DFT results

HSE06 predicts that a sheet of MoSe2 (+1.5% biaxial strain in its plane) has a calculated direct gap Eg,dir of 1.722 eV.